{"compound": "one Zr atom on free-standing monolayer h-BN with a single B vacancy whose 3 rim atoms are replaced by O", "method": "r2SCAN+rVV10", "remark": "not checked against measurements; the highest hop lies on one face, not in the crossing; assumes that the spin changes freely", "energy barrier for passing through the monolayer from its lowest-energy site [eV]": 1.69}
{"compound": "IrCp(CO)2 adsorbed on Ir(111)", "method": "rev-vdW-DF2", "remark": "this method missed its lab check on binding energies", "ΔG_ads (harmonic approximation, 200 °C, 10 Pa) [eV]": -2.08, "ΔG_ads (harmonic approximation, 300 °C, 10 Pa) [eV]": -1.77, "ΔG_ads (harmonic approximation, 400 °C, 10 Pa) [eV]": -1.46}
{"compound": "RuAl", "space_group": "Pm-3m", "system": "Ru on Al's site", "method": "PBEsol + defect scattering theory", "remark": "not checked against measurements", "residual resistivity per atomic percent in the dilute limit [μΩ cm per at.%]": 6.25}
{"compound": "isolated neutral Ca–Ti diatomic system", "system": "positive sign corresponds to δ+ on Ti, lowest electronic state obtained", "method": "scalar-relativistic r2SCAN", "dipole moment at R = 1.8 Å [D]": -2.90, "dipole moment at R = 2 Å [D]": -2.15, "dipole moment at R = 2.2 Å [D]": -0.77, "dipole moment at R = 2.4 Å [D]": 0.22}
{"compound": "4H-SiC(0001), with one H on each top Si atom, after adsorbing 4.1 HF per nm²", "system": "reaction HF(g) → HF(surface, split or whole), 0.98 nm² cell", "method": "RPA@PBEsol//r2SCAN+rVV10", "remark": "r2SCAN+rVV10 missed its lab check on metals; a rebuilt layer, which a real surface needn't reach; on the hexagonally stacked one of this polytype's two terraces", "mean ΔE_rxn from zero up to this coverage [eV]": -0.90}
{"compound": "Mg-doped layered hexagonal ZnO (33.3% of cation sites, layers held flat)", "system": "relaxed lattice parameters and positions (zero stress), one Zn32Mg16O48 SQS, no configurational averaging", "method": "HSE06 on r2SCAN+rVV10 geometries", "remark": "not checked against measurements", "valence band edge relative to the wurtzite VBM, with levels aligned at the anions [eV]": 0.30, "conduction band edge position relative to the wurtzite conduction band edge, aligned at the anions [eV]": 0.12}
{"compound": "(Zn, Ta) co-doped SrTiO3 perovskite (1 Zn and 2 Ta on Ti sites per 4 f.u.)", "system": "lowest-energy configuration found, zero stress, space group P1, pseudocubic axes a ≤ b ≤ c, single-domain response at 0 K and constant strain", "method": "PBEsol", "remark": "the same calculation in r2SCAN+rVV10 missed its lab check; a very soft mode makes the permittivity uncertain along one axis; functionals disagree over twofold along one direction; functionals disagree on whether it's polar; the cell is polar, so this may be a frozen ferroelectric's response; omits the quantum motion that keeps real SrTiO3 non-polar", "minimum eigenvalue of the total (electronic + ionic) dielectric tensor": 157, "second-largest eigenvalue of the total (electronic + ionic) dielectric tensor": 259, "largest principal static dielectric constant": 370}
{"compound": "EI fragmentation CoF(CO)3 + e⁻ → [CO]⁺ + CoF(CO)2 + 2e⁻ (gas phase)", "method": "PBE0-D3(BJ)//ωB97X-D3(BJ)", "remark": "not checked against measurements; a ground state's spin is unsure", "0 K thermochemical threshold energy [eV]": 14.92}
{"compound": "elementary step O2* → 2 O* on the Si termination of tetragonal MoSi2(112) at a precoverage of 7.3 O nm⁻²", "system": "A = 1.24 nm²", "method": "harmonic transition-state theory on RPBE//rev-vdW-DF2", "remark": "the surface itself rearranges; the layer rearranges into a lower form than its reference; the layer has a lower arrangement that the search missed; counts from the reactant's rearranged layer; the top may be too high, as its layer is in a higher form than the reactant's; may include a further rebuilding of the surface", "log10 of the backward rate constant in site⁻¹ s⁻¹ at 300 °C and unit coverages": -41.2}
{"compound": "amorphous In-Ga-Zn oxide (In:Ga:Zn = 5:1:6)", "system": "O atom (neighbours Zn at 1.95 Å (which has 4 O), Zn at 1.96 Å (4 O), Zn at 1.98 Å (4 O), In at 2.30 Å (5 O)), defect-free, quenched sample 4", "method": "HSE06 ΔSCF on r2SCAN geometries", "remark": "not checked against measurements; a learned potential made the glass", "O 1s binding energy relative to the average for oxygen in the defect-free film [eV]": 0.29}
{"compound": "hydroxylated monoclinic HfO2(-111) surface (2.3 terminal OH/nm², 2.3 bridging OH/nm²)", "system": "surface O atom (bonded to Hf, and to Hf of the adsorbate; level with the adsorbate-free surface's top heavy atom) beside the adsorbed product of the step O-H* + (O)2Hf(C5H5)(NMe2)* → (O)3Hf(C5H5)* + HNMe2 (earlier: HfCp(NMe2)3 binds at O-H and loses NMe2 as HNMe2, then the grafted group loses NMe2 as HNMe2 to another O-H), 0.76 nm⁻² coverage", "method": "r2SCAN+rVV10", "remark": "the product may have lower forms", "bond distance R(O–Hf) [Å]": 2.04, "length of the O-Hf bond to the adsorbed species [Å]": 1.89}
{"compound": "homogeneous gas reaction GeCl4 + SiF2 → GeCl3SiClF2 (bond insertion)", "method": "ωB97X-D3(BJ)", "Ge–Cl distance in the product (broken bond) [Å]": 3.58, "Mayer bond order of the broken Ge-Cl bond in the product": 0.02, "length of the newly formed Ge–Si bond in the product [Å]": 2.36, "MBO(Ge–Si) for the new bond in the product": 0.85, "length of the newly formed Si–Cl bond in the product [Å]": 2.01, "MBO(Si–Cl) for the new bond in the product": 1.28}
{"compound": "gaseous AsH2(OtBu)", "system": "name: (tert-butoxy)arsine", "method": "ωB97M-V//ωB97X-D3(BJ)", "O 2p contribution to the hole orbital after ionisation without geometry relaxation [%]": 42, "As 4p contribution to the hole orbital after ionisation without geometry relaxation [%]": 23, "H 1s contribution to the hole orbital after ionisation without geometry relaxation [%]": 14, "C 2p contribution to the hole orbital after ionisation without geometry relaxation [%]": 12, "As 4s contribution to the hole orbital after ionisation without geometry relaxation [%]": 6, "√⟨r²⟩ of the orbital emptied upon vertical ionization [Å]": 1.8}
{"compound": "the gas-phase dissociative electron attachment e⁻ + MoHCl2 → MoCl2 + H⁻", "method": "ωB97M-V//ωB97X-D3(BJ)", "remark": "not checked against measurements", "0 K thermochemical threshold energy [eV]": 1.71}
{"compound": "H interstitial at Si3N4/polar GaN interfaces", "system": "5.4 Å into the GaN from interface 2, the N face, (000-1), of GaN against Si3N4, bonded to 1 Ga + 1 N at charge +1, bonded to 3 Ga at charge -1", "method": "HISS", "remark": "one site in one model; the H stays a proton, with its electrons on the stack's own atoms; the same calculation in HSE06 missed its lab check", "effective U for charge state 0 [eV]": -1.51}
{"compound": "germanium (Ge)", "space_group": "Fd-3m", "system": "Si on Ge's site at the 30° Shockley partial, Burgers vector 1/6⟨112⟩, line along ⟨110⟩, glide plane (111), core structure: glide set, with its core atoms paired along the line, one defect per 16.1 Å of line", "method": "HSE06 on r2SCAN geometries", "remark": "not checked against measurements; an electronic state is unsure", "ground-state charge of the core-segregated defect with E_F at the middle of the band gap [e]": 0.00, "stable q (bulk site, E_F − E_V = E_g/2) [e]": 0.00}
{"compound": "the gas-phase reaction SiF3(OiPr) → SiF3(OH) + propene", "method": "ωB97M(2)//PBE0-D3(BJ)", "remark": "not checked against measurements", "one-step enthalpic barrier at 298 K [kJ/mol]": 226.6}
{"compound": "isolated slab with 6 metal-atom layers built from bulk P42/nmc Hf0.5Zr0.5O2 in the (001) orientation", "system": "indexed with a = 3.6 Å, b = 3.6 Å, c = 5.2 Å, alternating Hf/Zr layers, coverage of 2 H2O per 26 Å² surface cell on each side", "method": "PBEsol on r2SCAN+rVV10 geometries", "remark": "not checked against measurements; it may have no barrier to the lower form; only metastable", "relative energy (references: bulk monoclinic P21/c and free H2O, 0 K) [meV per cation]": 52.4}
{"compound": "C-type dysprosium(III) oxide", "system": "substitutional carbon impurity at the dysprosium site, 24d Wyckoff site with 6 oxygen neighbors, average site–O distance 2.28 Å", "method": "r2SCAN with HSE06 band edges", "remark": "the host's gap may be too narrow; this method missed its lab check; 4f levels left out", "(-1/+1) thermodynamic transition level above the valence band edge [eV]": 3.55, "(-1/+1) thermodynamic transition level below the conduction band edge [eV]": 1.90}
{"compound": "NH2/NH-terminated amorphous Si3N4 (4.3 NH2/nm², 4.3 NH/nm²)", "system": "reaction N-H* + Ru(EtCp)2 → N-Ru(EtCp)* + EtCpH (Ru(EtCp)2 = bis(ethylcyclopentadienyl)ruthenium) at a full inhibitor layer of butyltrihydroxysilane (bound by Si(nBu)(OH)3 + NH2* → SiC4H11O3* + NH3; 3.4 per nm²), less one molecule per cell,, supercell area of 1.16 nm²", "method": "rev-vdW-DF2//r2SCAN+rVV10", "remark": "not checked against measurements; its edge-sharing tetrahedra may be unusually reactive; one patch of a glass that a learned potential made; the reference layer relaxed to a lower form; the separated products may be too high; the slab has a lower form", "net reaction energy with reactants and products at infinite separation [eV]": 2.31}
{"compound": "Ru2Si", "space_group": "Pnma", "system": "chlorine interstitial defect", "method": "RPBE", "remark": "not checked against measurements; a host atom left its site as it relaxed; may not be converged with the cell's size", "formation energy relative to the most stable Cl site in the extreme Ru-rich limit, where a native defect has zero formation energy [eV]": 2.40, "formation energy relative to the most stable Cl site in the extreme Si-rich limit, where a native defect has zero formation energy [eV]": 2.44, "relative formation energy of Cl (most stable site = 0) at chemical potentials midway between the two limits [eV]": 2.12}
{"compound": "gas-phase reaction BeEt2 → BeHEt + C2H4", "method": "ωB97M(2)//PBE0-D3(BJ)", "remark": "not checked against measurements", "one-step enthalpic barrier at 298 K [kJ/mol]": 139.7}
{"compound": "non-crystalline In–Ga–Zn oxide with [In]:[Ga]:[Zn] = 5:1:3", "system": "In atom (neighbours O at 2.04, 2.04, 2.08 and 2.08 Å; nearest metal Zn at 3.22 Å; 2.37 Å from the defect) at an O vacancy (charge +2; the missing O was bonded to 4 In; nearest metals In at 2.2 Å, In at 2.4 Å, In at 2.4 Å, In at 2.4 Å and Zn at 3.6 Å)", "method": "LAK on r2SCAN geometries", "remark": "such values missed their lab check, which had only other elements; a learned potential made the glass", "¹¹⁵In NMR quadrupolar coupling parameter C_Q [MHz]": 230, "η_Q": 0.57}
{"compound": "bare InP(001)(2×4) mixed-dimer surface", "system": "neutral Mg atom on In's site, surface supercell of 2.77 nm²", "method": "RPBE//r2SCAN+rVV10", "remark": "r2SCAN+rVV10 missed its lab check", "surface segregation energy from the 6th atomic layer, negative if favorable [eV]": 0.29, "segregation energy from the sixth atomic layer to the second atomic layer (a fourfold site next to one cation) (negative if favourable) [eV]": -0.06, "segregation energy from the sixth atomic layer to the second atomic layer (a fourfold site next to two cations) (negative if favourable) [eV]": 0.13, "segregation energy from the sixth atomic layer to the second atomic layer (a threefold site next to one cation) (negative if favourable) [eV]": -0.06, "energy change on moving the atom from the sixth to the fourth layer [eV]": -0.18}
{"compound": "amorphous Al2O3 film surface with an areal OH density of 7.2/nm²", "system": "reaction [C8H17S]* + MoO2Cl2 → Cl* + [C8H17S]MoO2Cl at a full inhibitor layer of 1-octanethiol (bound by OctSH + OH* → C8H17S* + H2O; 4.5 per nm²), 1.11 nm² periodic slab, gas held at 10 Pa", "method": "transition-state theory on r2SCAN+rVV10", "remark": "not checked against measurements; from a constrained structure, not a true saddle; one patch of a glass that a learned potential made; the slab has a lower form; the top may be a constrained point on the way into the layer; with estimated vibrations", "Arrhenius activation energy of the reaction from the adsorbed state at 400 °C [eV]": 0.39, "log10(A / s⁻¹) for the reaction from the adsorbed state at 400 °C": 12.2, "log10 k_fwd (k_fwd in s⁻¹, adsorbed reactant) at 400 °C": 9.3, "log10 of the reverse rate constant in s⁻¹ at 400 °C": 6.1, "log10 of the fraction of impinging molecules that react at 400 °C": -5.2}
{"compound": "gaseous InMe(NEtMe)⁺", "system": "singlet, cation of: (ethylmethylamido)(methyl)indium", "method": "ωB97X-D3(BJ)", "zero-point vibrational energy [eV]": 4.002}
{"compound": "clean Ru(0001)", "system": "bis(cyclopentadienyl)ruthenium adsorbed on a full inhibitor layer of bis(dimethylamino)dimethylsilane (bound by SiMe2(NMe2)2 → SiC6H17N2* + ½ H2; 1.9 per nm²), 1.57 nm² periodic slab, gas held at 10 Pa", "method": "transition-state theory on r2SCAN+rVV10", "remark": "not checked against measurements; with estimated vibrations", "lg θ_eq for molecular adsorption at 250 °C, with no reactions considered": -5.7}
{"compound": "gas-phase reaction Al(CH3CH(CH2)CH3)2(EtCp) → AlH(CH3CH(CH2)CH3)(EtCp) + CH3C(CH2)CH3", "method": "optB88-vdW//PBE0-D3(BJ)", "remark": "the same calculation in ωB97M-V missed its lab check on main-group barriers", "enthalpy barrier at 298 K for one step [kJ/mol]": 108.5}
{"compound": "pseudomorphic Cu on bare TaC(100)", "method": "r2SCAN+rVV10", "remark": "this method missed its lab check on wetting", "layer 1 addition energy per atom, relative to the equilibrium bulk metal (negative: wets) [eV]": 0.78, "per-atom energy of added monolayer 2 with the unstrained bulk metal as zero [eV]": -0.21, "per-atom energy of added monolayer 3 with the unstrained bulk metal as zero [eV]": 0.17, "Δγ for the first monolayer, bulk-metal reference [J m⁻²]": 1.26, "first-layer binding energy per atom with respect to isolated gas-phase atoms (positive if bound) [eV]": 3.36}
{"compound": "otherwise H-covered Si(001)-2×1", "system": "reaction SiH3Cl(g) → SiH2Cl* + H* (dissociative adsorption; SiH2Cl goes to the Ge atom and H to the Si atom) at the two atoms of one dimer (bare Si and bare Ge), 2.36 nm² cell", "method": "r2SCAN+rVV10", "remark": "not checked against measurements", "energy of adsorption before reaction, with negative values for bound states [eV]": -0.45, "reaction energy ΔE, separated reactants → product [eV]": -2.18}
{"compound": "reaction MoO2Br2(g) + SiHCl3(g) → MoO2(SiCl3)Br(g) + HBr(g)", "method": "ωB97X-D3(BJ)", "remark": "a species has a lower, rearranged form", "d(Mo–Si) of the new bond in the first product [Å]": 2.53, "Mayer bond index for the Mo-Si bond formed in the first product": 0.89, "Hirshfeld partial charge on the Mo atom of the first product [e]": 0.74}
{"compound": "titanium disilicide (TiSi2)", "space_group": "Cmcm", "system": "F trapped at a vacancy of Ti, F next to 1 Si, host Si displaced off the lattice sites, including the vacancy's formation, F taken from HF with release of H2, removed Ti referred to the pure element", "method": "RPBE on rescaled r2SCAN geometries", "remark": "not checked against measurements", "E_sol (no ZPE) [eV]": 4.26, "ZPE-corrected solution energy (ZPE from r2SCAN) [eV]": 4.21}